Computed values

Cs2CoCl5F (space group I4mm) by PBEsol → energy of mixing ΔE_mix (reference states: Cs2CoF6 and Cs2CoCl6, both in space group Fm-3m) 15.12 meV per atom, VRH Poisson's ratio 0.281, longitudinal sound speed in the polycrystalline material 2.350 km/s, isotropic aggregate VS 1.297 km/s, Debye temperature from elastic constants 142.6 K
CoCs2Cl4F2 (space group I4/mmm, #139) by r2SCAN (remark: doubtful: the cell and its end members may not have kept one structure) → energy of mixing ΔE_mix (reference states: Cs2CoF6 and Cs2CoCl6, both in space group Fm-3m) 32.13 meV per atom